Computed values

Calculations on YFClI (R3m) with rVV10 yield a volume of 25 Å³ per atom.
With SevenNet-0 (machine-learned potential), we obtain for Mg3Er (Fm-3m, #225) a volume of 24 Å³ per atom.